r2SCAN run on a-InGaZnO4 model prepared by cooling at 3 K/ps, Zn atom (bonded to 4 O; 2.74 Å from the defect) at interstitial H (charge +1; as a hydroxyl; nearest metals In at 2.6 Å, In at 2.6 Å, In at 2.6 Å, Zn at 2.7 Å and Zn at 3.0 Å) (remark: not checked against measurements; a learned potential made the glass; without the cell's charged background, about 0.2 eV higher per unit of positive charge; with the core hole its sign may differ) finished: Zn 1s BE shift (initial state only) vs. mean Zn BE of the defect-free film = -0.10 eV, initial-state Zn 1s core-level binding energy shift relative to the same atom in the defect-free structure = 0.12 eV
r2SCAN run on amorphous Ga-Zn oxide (Ga:Zn = 1:2), Zn atom (bonded to 4 O; 3.59 Å from the defect) at an O vacancy holding one H (charge -1; as H on metal; the missing O was bonded to 1 Ga and 3 Zn; nearest metals Zn at 1.8 Å, Zn at 1.9 Å, Zn at 1.9 Å, Ga at 2.3 Å and Zn at 3.2 Å) (remark: not checked against measurements; a learned potential made the glass; metals trap two of the electrons, and in HSE06 such forms are almost never as stable as charge +1; without the cell's charged background, about 0.2 eV higher per unit of positive charge; with the core hole its sign may differ) finished: Zn 1s BE shift (initial state only) vs. mean Zn BE of the defect-free film = -0.14 eV, initial-state Zn 1s core-level binding energy shift relative to the same atom in the defect-free structure = -0.16 eV
r2SCAN run on non-crystalline In–Ga–Zn oxide with [In]:[Ga]:[Zn] = 5:1:6, Zn atom (bonded to 4 O; 2.58 Å from the defect) at an O vacancy (charge +2; the missing O was bonded to 4 Zn; nearest metals Zn at 2.5 Å, Zn at 2.6 Å, Zn at 2.6 Å, Zn at 2.9 Å and Zn at 3.0 Å) (remark: not checked against measurements; a learned potential made the glass; without the cell's charged background, about 0.2 eV higher per unit of positive charge; with the core hole its sign may differ) finished: Zn 1s BE shift (initial state only) vs. mean Zn BE of the defect-free film = 0.26 eV, initial-state Zn 1s core-level binding energy shift relative to the same atom in the defect-free structure = 0.34 eV
r2SCAN run on amorphous Ga-Zn oxide (Ga:Zn = 5:1), Zn atom (bonded to 4 O; 2.81 Å from the defect) at an O vacancy (charge 0; the missing O was bonded to 3 Ga; nearest metals Ga at 1.6 Å, Ga at 1.7 Å, Ga at 2.1 Å, Zn at 2.8 Å and Ga at 3.0 Å) (remark: not checked against measurements; a learned potential made the glass; with the core hole its sign may differ) finished: Zn 1s BE shift (initial state only) vs. mean Zn BE of the defect-free film = 0.22 eV, initial-state Zn 1s core-level binding energy shift relative to the same atom in the defect-free structure = 0.15 eV
r2SCAN run on non-crystalline In-Zn oxide of metal composition In:Zn = 1:3, Zn atom (bonded to 4 O and 1 H; to 4 O without the defect; 1.73 Å from the defect) at two interstitial H from a split H2 (charge 0; as one H on metal and a hydroxyl; the metals nearest to either H are Zn at 1.6 Å, Zn at 1.7 Å, Zn at 2.5 Å, Zn at 2.5 Å and In at 2.7 Å) (remark: not checked against measurements; a learned potential made the glass; includes a lasting rearrangement of the glass; with the core hole its sign may differ) finished: Zn 1s BE shift (initial state only) vs. mean Zn BE of the defect-free film = -0.08 eV, initial-state Zn 1s core-level binding energy shift relative to the same atom in the defect-free structure = -0.21 eV
r2SCAN run on non-crystalline Ga-Zn oxide of metal composition Ga:Zn = 1:5, Zn atom (bonded to 4 O; 2.46 Å from the defect) at interstitial H (charge +1; as a hydroxyl; nearest metals Zn at 2.3 Å, Zn at 2.3 Å, Zn at 2.5 Å, Zn at 2.6 Å and Zn at 2.6 Å) (remark: not checked against measurements; a learned potential made the glass; without the cell's charged background, about 0.2 eV higher per unit of positive charge; with the core hole its sign may differ) finished: Zn 1s BE shift (initial state only) vs. mean Zn BE of the defect-free film = 0.28 eV, initial-state Zn 1s core-level binding energy shift relative to the same atom in the defect-free structure = 0.24 eV
r2SCAN run on non-crystalline Ga-Zn oxide of metal composition Ga:Zn = 2:1, Zn atom (bonded to 4 O; 3.86 Å from the defect) at interstitial H (charge -1; as H on metal; nearest metals Ga at 1.5 Å, Ga at 3.3 Å, Zn at 3.3 Å, Ga at 3.3 Å and Ga at 3.4 Å) (remark: not checked against measurements; a learned potential made the glass; usually not the lowest form at this charge; includes a lasting rearrangement of the glass; without the cell's charged background, about 0.2 eV higher per unit of positive charge; with the core hole its sign may differ) finished: Zn 1s BE shift (initial state only) vs. mean Zn BE of the defect-free film = -0.34 eV, initial-state Zn 1s core-level binding energy shift relative to the same atom in the defect-free structure = 0.00 eV
r2SCAN run on non-crystalline In-Zn oxide of metal composition In:Zn = 1:5, Zn atom (bonded to 4 O; 3.76 Å from the defect) at an O vacancy holding two H (charge 0; as two H on metals; the missing O was bonded to 2 In and 2 Zn; nearest metals Zn at 2.1 Å, Zn at 2.1 Å, In at 2.2 Å, In at 2.8 Å and Zn at 3.2 Å) (remark: not checked against measurements; a learned potential made the glass; with the core hole its sign may differ) finished: Zn 1s BE shift (initial state only) vs. mean Zn BE of the defect-free film = 0.14 eV, initial-state Zn 1s core-level binding energy shift relative to the same atom in the defect-free structure = -0.05 eV
r2SCAN run on non-crystalline In-Zn oxide of metal composition In:Zn = 2:1, Zn atom (bonded to 4 O; 3.20 Å from the defect) at interstitial H (charge -1; as a hydroxyl; nearest metals In at 2.6 Å, In at 2.8 Å, In at 2.8 Å, In at 2.8 Å and In at 3.2 Å) (remark: not checked against measurements; a learned potential made the glass; it may ionize in a larger cell; metals trap two of the electrons, and in HSE06 such forms are almost never as stable as charge +1; includes a lasting rearrangement of the glass; without the cell's charged background, about 0.2 eV higher per unit of positive charge; with the core hole its sign may differ) finished: Zn 1s BE shift (initial state only) vs. mean Zn BE of the defect-free film = -0.15 eV, initial-state Zn 1s core-level binding energy shift relative to the same atom in the defect-free structure = -0.03 eV
r2SCAN run on non-crystalline In-Zn oxide of metal composition In:Zn = 1:1, Zn atom (bonded to 4 O; 3.16 Å from the defect) at interstitial H (charge -1; as H on metal; nearest metals In at 1.8 Å, In at 1.9 Å, Zn at 2.9 Å, Zn at 3.0 Å and Zn at 3.2 Å) (remark: not checked against measurements; a learned potential made the glass; usually not the lowest form at this charge; without the cell's charged background, about 0.2 eV higher per unit of positive charge; with the core hole its sign may differ) finished: Zn 1s BE shift (initial state only) vs. mean Zn BE of the defect-free film = 0.53 eV, initial-state Zn 1s core-level binding energy shift relative to the same atom in the defect-free structure = -0.14 eV
r2SCAN run on amorphous In-Ga-Zn oxide (In:Ga:Zn = 5:1:3), Zn atom (with a share of the trapped electrons; neighbours O at 2.01, 2.03 and 2.04 Å; nearest metal Zn at 2.66 Å; 1.55 Å from the defect) at an O vacancy (charge 0; the missing O was bonded to 2 In and 2 Zn; nearest metals Zn at 1.6 Å, Zn at 1.7 Å, In at 2.0 Å, In at 2.3 Å and Ga at 3.3 Å) (remark: not checked against measurements; a learned potential made the glass; the structure isn't a minimum in HSE06; with the core hole its sign may differ) finished: Zn 1s BE shift (initial state only) vs. mean Zn BE of the defect-free film = 1.27 eV, initial-state Zn 1s core-level binding energy shift relative to the same atom in the defect-free structure = 1.00 eV
r2SCAN run on amorphous In-Zn oxide (In:Zn = 5:1), Zn atom (bonded to 4 O; 3.46 Å from the defect) at interstitial H (charge -1; as H on metal; nearest metals In at 1.8 Å, In at 1.9 Å, Zn at 2.2 Å, Zn at 3.5 Å and In at 3.5 Å) (remark: not checked against measurements; a learned potential made the glass; usually not the lowest form at this charge; without the cell's charged background, about 0.2 eV higher per unit of positive charge; with the core hole its sign may differ) finished: Zn 1s BE shift (initial state only) vs. mean Zn BE of the defect-free film = -0.21 eV, initial-state Zn 1s core-level binding energy shift relative to the same atom in the defect-free structure = -0.06 eV
r2SCAN run on non-crystalline In–Ga–Zn oxide with [In]:[Ga]:[Zn] = 1:4:1, Zn atom (bonded to 4 O; 2.77 Å from the defect) at an O vacancy with one H 2.5 Å away (charge +1; as H on metal; the missing O was bonded to 3 Ga; the metals nearest to the vacant site are Ga at 1.8 Å, Ga at 2.2 Å, Ga at 2.3 Å, Zn at 2.8 Å and Ga at 3.1 Å) (remark: not checked against measurements; a learned potential made the glass; without the cell's charged background, about 0.2 eV higher per unit of positive charge; with the core hole its sign may differ) finished: Zn 1s BE shift (initial state only) vs. mean Zn BE of the defect-free film = -0.03 eV, initial-state Zn 1s core-level binding energy shift relative to the same atom in the defect-free structure = 0.22 eV
r2SCAN run on non-crystalline In-Zn oxide of metal composition In:Zn = 1:2, Zn atom (bonded to 3 O and 1 H; to 4 O without the defect; 2.00 Å from the defect) at an O vacancy holding one H (charge +1; as H on metal; the missing O was bonded to 4 Zn; nearest metals Zn at 1.8 Å, Zn at 1.8 Å, Zn at 2.0 Å, Zn at 2.4 Å and Zn at 3.1 Å) (remark: not checked against measurements; a learned potential made the glass; without the cell's charged background, about 0.2 eV higher per unit of positive charge; with the core hole its sign may differ) finished: Zn 1s BE shift (initial state only) vs. mean Zn BE of the defect-free film = 1.02 eV, initial-state Zn 1s core-level binding energy shift relative to the same atom in the defect-free structure = 0.94 eV
r2SCAN run on non-crystalline In–Ga–Zn oxide with [In]:[Ga]:[Zn] = 3:1:1, Zn atom (neighbours O at 1.96, 2.01 and 2.03 Å; H at 1.68 Å; nearest metal In at 3.09 Å; 1.68 Å from the defect) at an O vacancy holding one H (charge -1; as H on metal; the missing O was bonded to 2 In and 2 Zn; nearest metals Zn at 1.9 Å, In at 2.2 Å, In at 2.3 Å, Zn at 2.3 Å and Zn at 3.0 Å) (remark: not checked against measurements; a learned potential made the glass; it may ionize in a larger cell; metals trap two of the electrons, and in HSE06 such forms are almost never as stable as charge +1; without the cell's charged background, about 0.2 eV higher per unit of positive charge; with the core hole its sign may differ) finished: Zn 1s BE shift (initial state only) vs. mean Zn BE of the defect-free film = 0.29 eV, initial-state Zn 1s core-level binding energy shift relative to the same atom in the defect-free structure = 0.44 eV
r2SCAN run on non-crystalline In–Ga–Zn oxide with [In]:[Ga]:[Zn] = 1:2:1, Zn atom (bonded to 3 O; to 4 O without the defect; 1.91 Å from the defect) at an O vacancy (charge 0; the missing O was bonded to 1 In, 1 Ga and 1 Zn; nearest metals Ga at 1.7 Å, In at 1.8 Å, Zn at 1.9 Å, Ga at 3.7 Å and In at 4.0 Å) (remark: not checked against measurements; a learned potential made the glass; with the core hole its sign may differ) finished: Zn 1s BE shift (initial state only) vs. mean Zn BE of the defect-free film = 0.58 eV, initial-state Zn 1s core-level binding energy shift relative to the same atom in the defect-free structure = 0.91 eV